crystal, space group, experiment, method, unit-cell parameter a [Å], cell parameter along the c axis [Å], theoretical density [g/cc], average nearest-neighbor distance [Å]
hcp zinc, "P63/mmc, #194", "a = 2.665, c = 4.946 Å (hexagonal), density = 7.14 g/cm³ (hexagonal close-packed)", PBEsol, 2.609, 4.797, 7.676, 2.609